Simulation summary

With r²SCAN, we obtain for BaIr2Ga5 (space group Immm) a calculated Eg^SOC of 0.00 eV. Calculations on tetragonal Mg1 Pd2 Pt1 (space group P4/mmm) with r²SCAN yield a calculated Eg^SOC of 0.00 eV. With r²SCAN, we obtain for cubic Hg1 Sr1 (space group Pm-3m) a calculated Eg^SOC of 0.00 eV. With HSE06, we obtain for rhombohedral As2 Hf1 Ra1 (space group R-3m) a calculated Eg^SOC of 0.00 eV. With HSE06, we obtain for monoclinic N3 Sc4 Sn3 Zr2 (space group C2/c) a calculated Eg^SOC of 0.00 eV. With r²SCAN+rVV10, we obtain for orthorhombic Mo1 Nb1 S8 W2 (space group Pmm2) a calculated Eg^SOC of 0.00 eV. Calculations on orthorhombic Ir1 Y2 Zn1 (space group Amm2) with r²SCAN yield a calculated Eg^SOC of 0.00 eV. With HSE06, we obtain for Cs4K3LiBr8 (space group R-3m) a calculated Eg^SOC of 5.18 eV. With r²SCAN, we obtain for orthorhombic Pt5 Sb2 (space group Cmcm) a calculated Eg^SOC of 0.00 eV. Calculations on cubic Al7 In1 La8 O24 (space group Pm-3m) with HSE06 yield a calculated Eg^SOC of 4.69 eV. With r²SCAN+rVV10, we obtain for monoclinic Ag4 Sb1 Se4 (space group C2/m) a calculated Eg^SOC of 0.00 eV. With r²SCAN, we obtain for tetragonal Mo1 Ta4 V1 (space group P4/mmm) a calculated Eg^SOC of 0.00 eV. With r²SCAN, we obtain for tetragonal Ca2 Ni1 Pt4 Sb3 (space group P-4m2) a calculated Eg^SOC of 0.00 eV. With r²SCAN, we obtain for monoclinic Cm2Ta2O7Cl2 (space group C2/m) a calculated Eg^SOC of 2.72 eV. Calculations on Nb12Rh3Ir (space group Pmmm) with r²SCAN yield a calculated Eg^SOC of 0.00 eV. Calculations on orthorhombic B2 Os1 Pu1 (space group Pnma) with r²SCAN yield a calculated Eg^SOC of 0.00 eV. Calculations on W2Co3Si Laves phase with r²SCAN yield a calculated Eg^SOC of 0.00 eV. Calculations on monoclinic Ag3 Ba3 Sn8 (space group C2/m) with r²SCAN yield a calculated Eg^SOC of 0.00 eV. With r²SCAN, we obtain for cubic Cu1 Hf1 Ir1 Mg1 (space group F-43m) a calculated Eg^SOC of 0.00 eV. With HSE06, we obtain for Y4SnTe4 (space group C2/m) a calculated Eg^SOC of 0.00 eV. Calculations on rhombohedral Bi1 K3 Pu3 S8 (space group R-3m) with r²SCAN+rVV10 yield a calculated Eg^SOC of 0.00 eV. Calculations on monoclinic La3 Sn1 Te2 (space group C2/c) with r²SCAN+rVV10 yield a calculated Eg^SOC of 0.00 eV. With HSE06, we obtain for Sc3Ti2TaN6 (space group C2/m) a calculated Eg^SOC of 0.00 eV. Calculations on monoclinic Bi1 In3 Se1 (space group P2_1/m) with r²SCAN+rVV10 yield a calculated Eg^SOC of 0.00 eV.